First-principles data

AMSET without the carriers' screening of phonons (r2SCAN's bands fitted to HSE06's, with spin-orbit coupling) predicts that Na2MgSiO4 (space group Pc) has a mobility of holes at 900 K by AMSET of 0.0 cm²/(V s), a peak power factor with holes at 900 K by AMSET of 0.4 μW/(cm K²), a Seebeck coefficient with 10¹⁹ holes per cm³ at 900 K by AMSET of 658 μV/K, a peak figure of merit with holes at 900 K for an assumed lattice of 0.04, a mobility of holes at 900 K by AMSET along the second-best axis of 0.0 cm²/(V s) and a rate at which polar phonons scatter holes in the pure crystal at 900 K of 1801.7 per ps.
AMSET without the carriers' screening of phonons (r2SCAN's bands fitted to HSE06's, with spin-orbit coupling) gives ordered Mg0.5Cd0.5Te0.5S0.5 (space group P3m1) a mobility of holes at 900 K by AMSET of 12 cm²/(V s), a peak power factor with holes at 900 K by AMSET of 5.6 μW/(cm K²), a Seebeck coefficient with 10¹⁹ holes per cm³ at 900 K by AMSET of 380 μV/K, a peak figure of merit with holes at 900 K for an assumed lattice of 0.41, a mobility of holes at 900 K by AMSET along the second-best axis of 18 cm²/(V s) and a rate at which polar phonons scatter holes in the pure crystal at 900 K of 262.3 per ps.
AMSET without the carriers' screening of phonons (r2SCAN's bands fitted to HSE06's, with spin-orbit coupling) gives Ba3BiBO3 (space group P6_3/mmc) a mobility of holes at 900 K by AMSET of 2 cm²/(V s), a peak power factor with holes at 900 K by AMSET of 3.3 μW/(cm K²), a Seebeck coefficient with 10¹⁹ holes per cm³ at 900 K by AMSET of 518 μV/K, a peak figure of merit with holes at 900 K for an assumed lattice of 0.28, a mobility of holes at 900 K by AMSET along the second-best axis of 0.0 cm²/(V s) and a rate at which polar phonons scatter holes in the pure crystal at 900 K of 800.8 per ps.
AMSET without the carriers' screening of phonons (r2SCAN's bands fitted to HSE06's, with spin-orbit coupling) predicts that Rb2MgSiTe4 (space group I-42m) has a mobility of holes at 900 K by AMSET of 2 cm²/(V s), a peak power factor with holes at 900 K by AMSET of 3.3 μW/(cm K²), a Seebeck coefficient with 10¹⁹ holes per cm³ at 900 K by AMSET of 478 μV/K, a peak figure of merit with holes at 900 K for an assumed lattice of 0.27, a mobility of holes at 900 K by AMSET along the second-best axis of 2 cm²/(V s) and a rate at which polar phonons scatter holes in the pure crystal at 900 K of 511.6 per ps.
AMSET without the carriers' screening of phonons (r2SCAN's bands fitted to HSE06's, with spin-orbit coupling) gives Zn3BeTe4 (space group P-43m) a mobility of holes at 900 K by AMSET of 26 cm²/(V s), a peak power factor with holes at 900 K by AMSET of 19.6 μW/(cm K²), a Seebeck coefficient with 10¹⁹ holes per cm³ at 900 K by AMSET of 420 μV/K, a peak figure of merit with holes at 900 K for an assumed lattice of 0.98, a mobility of holes at 900 K by AMSET along the second-best axis of 26 cm²/(V s) and a rate at which polar phonons scatter holes in the pure crystal at 900 K of 117.3 per ps.
AMSET without the carriers' screening of phonons (r2SCAN's bands fitted to HSE06's, with spin-orbit coupling) gives trigonal Mg3Sb2 (temperature: 900, bands: hse06, carriers: holes, doping: 19) a mobility of holes at 900 K by AMSET of 20 cm²/(V s), a mobility of holes at 900 K by AMSET along the second-best axis of 8 cm²/(V s), a share of polar phonons in the pure crystal's scattering of holes at 900 K of 95 %, a rate at which polar phonons scatter holes in the pure crystal at 900 K of 210.0 per ps, a mobility with 10¹⁹ holes per cm³ at 900 K by AMSET of 19 cm²/(V s) and a conductivity with 10¹⁹ holes per cm³ at 900 K by AMSET of 37 S/cm.
AMSET without the carriers' screening of phonons (r2SCAN's bands fitted to HSE06's, with spin-orbit coupling) gives Ba4ZrO6 (space group R-3c) a mobility of holes at 900 K by AMSET of 0.0 cm²/(V s), a peak power factor with holes at 900 K by AMSET of 0.9 μW/(cm K²), a Seebeck coefficient with 10¹⁹ holes per cm³ at 900 K by AMSET of 542 μV/K, a peak figure of merit with holes at 900 K for an assumed lattice of 0.07, a mobility of holes at 900 K by AMSET along the second-best axis of 0.0 cm²/(V s) and a rate at which polar phonons scatter holes in the pure crystal at 900 K of 1274.5 per ps.
AMSET without the carriers' screening of phonons (r2SCAN's bands fitted to HSE06's, with spin-orbit coupling) predicts that La3AlS6 (space group Cmc2_1) has a mobility of holes at 900 K by AMSET of 1 cm²/(V s), a peak power factor with holes at 900 K by AMSET of 2.2 μW/(cm K²), a Seebeck coefficient with 10¹⁹ holes per cm³ at 900 K by AMSET of 491 μV/K, a peak figure of merit with holes at 900 K for an assumed lattice of 0.18, a mobility of holes at 900 K by AMSET along the second-best axis of 0.0 cm²/(V s) and a rate at which polar phonons scatter holes in the pure crystal at 900 K of 793.6 per ps.
AMSET without the carriers' screening of phonons (r2SCAN's bands fitted to HSE06's, with spin-orbit coupling) predicts that BaCaSn (space group Pnma) has a mobility of holes at 900 K by AMSET of 4 cm²/(V s), a peak power factor with holes at 900 K by AMSET of 5.7 μW/(cm K²), a Seebeck coefficient with 10¹⁹ holes per cm³ at 900 K by AMSET of 97 μV/K, a peak figure of merit with holes at 900 K for an assumed lattice of 0.43, a mobility of holes at 900 K by AMSET along the second-best axis of 5 cm²/(V s) and a rate at which polar phonons scatter holes in the pure crystal at 900 K of 327.9 per ps.
AMSET without the carriers' screening of phonons (r2SCAN's bands fitted to HSE06's, with spin-orbit coupling) predicts that wurtzite-derived MgGeN2 has a mobility of holes at 900 K by AMSET of 2 cm²/(V s), a peak power factor with holes at 900 K by AMSET of 4.1 μW/(cm K²), a Seebeck coefficient with 10¹⁹ holes per cm³ at 900 K by AMSET of 517 μV/K, a peak figure of merit with holes at 900 K for an assumed lattice of 0.32, a mobility of holes at 900 K by AMSET along the second-best axis of 1 cm²/(V s) and a rate at which polar phonons scatter holes in the pure crystal at 900 K of 336.7 per ps.
AMSET without the carriers' screening of phonons (r2SCAN's bands fitted to HSE06's, with spin-orbit coupling) predicts that FeSi4P4 (space group P1) has a mobility of holes at 900 K by AMSET of 22 cm²/(V s), a peak power factor with holes at 900 K by AMSET of 30.3 μW/(cm K²), a Seebeck coefficient with 10¹⁹ holes per cm³ at 900 K by AMSET of 500 μV/K, a peak figure of merit with holes at 900 K for an assumed lattice of 1.38, a mobility of holes at 900 K by AMSET along the second-best axis of 13 cm²/(V s) and a rate at which polar phonons scatter holes in the pure crystal at 900 K of 59.4 per ps.
AMSET without the carriers' screening of phonons (r2SCAN's bands fitted to HSE06's, with spin-orbit coupling) predicts that ordered ZnTe0.5S0.5 (space group Cm) has a mobility of holes at 900 K by AMSET of 11 cm²/(V s), a peak power factor with holes at 900 K by AMSET of 11.9 μW/(cm K²), a Seebeck coefficient with 10¹⁹ holes per cm³ at 900 K by AMSET of 451 μV/K, a peak figure of merit with holes at 900 K for an assumed lattice of 0.75, a mobility of holes at 900 K by AMSET along the second-best axis of 3 cm²/(V s) and a rate at which polar phonons scatter holes in the pure crystal at 900 K of 240.6 per ps.
AMSET without the carriers' screening of phonons (r2SCAN's bands fitted to HSE06's, with spin-orbit coupling) predicts that 3R-ZrCl2 has a mobility of holes at 900 K by AMSET of 70 cm²/(V s), a peak power factor with holes at 900 K by AMSET of 50.8 μW/(cm K²), a Seebeck coefficient with 10¹⁹ holes per cm³ at 900 K by AMSET of 505 μV/K, a peak figure of merit with holes at 900 K for an assumed lattice of 2.39, a mobility of holes at 900 K by AMSET along the second-best axis of 105 cm²/(V s) and a rate at which polar phonons scatter holes in the pure crystal at 900 K of 30.3 per ps.
AMSET without the carriers' screening of phonons (r2SCAN's bands fitted to HSE06's, with spin-orbit coupling) predicts that ordered Mg0.5Hg0.5Se0.5S0.5 (space group P3m1) has a mobility of holes at 900 K by AMSET of 3 cm²/(V s), a peak power factor with holes at 900 K by AMSET of 8.9 μW/(cm K²), a Seebeck coefficient with 10¹⁹ holes per cm³ at 900 K by AMSET of 531 μV/K, a peak figure of merit with holes at 900 K for an assumed lattice of 0.53, a mobility of holes at 900 K by AMSET along the second-best axis of 3 cm²/(V s) and a rate at which polar phonons scatter holes in the pure crystal at 900 K of 519.3 per ps.
AMSET without the carriers' screening of phonons (r2SCAN's bands fitted to HSE06's, with spin-orbit coupling) gives Li2MgGeO4 (space group Pmn2_1) a mobility of holes at 900 K by AMSET of 0.0 cm²/(V s), a peak power factor with holes at 900 K by AMSET of 1.3 μW/(cm K²), a Seebeck coefficient with 10¹⁹ holes per cm³ at 900 K by AMSET of 675 μV/K, a peak figure of merit with holes at 900 K for an assumed lattice of 0.12, a mobility of holes at 900 K by AMSET along the second-best axis of 0.0 cm²/(V s) and a rate at which polar phonons scatter holes in the pure crystal at 900 K of 1200.7 per ps.
AMSET without the carriers' screening of phonons (r2SCAN's bands fitted to HSE06's, with spin-orbit coupling) gives YWB4 (space group Pbam) a mobility of holes at 900 K by AMSET of 73 cm²/(V s), a peak power factor with holes at 900 K by AMSET of 70.9 μW/(cm K²), a Seebeck coefficient with 10¹⁹ holes per cm³ at 900 K by AMSET of 50 μV/K, a peak figure of merit with holes at 900 K for an assumed lattice of 1.63, a mobility of holes at 900 K by AMSET along the second-best axis of 31 cm²/(V s) and a rate at which polar phonons scatter holes in the pure crystal at 900 K of 30.5 per ps.